First-principles data

DFT (LDA) run on double perovskite Sr2YTaO6 (remark: doubtful: it includes the strain energy of another functional's geometry) finished: formation energy = -3.70 eV/atom
HSE06+D3(BJ) run on monoclinic PdGeSe4 in P2/m, monoclinic (remark: doubtful: it includes the strain energy of another functional's geometry) finished: formation energy = -0.20 eV/atom
MACE-MPA-0 (machine-learned potential) run on MgHg4SeTe4 in Imm2 finished: formation energy = -0.35 eV/atom
DFT (LDA) run on rhombohedral Hg4SrZn3O8 in R-3m, rhombohedral (remark: doubtful: it includes the strain energy of another functional's geometry) finished: formation energy = -1.28 eV/atom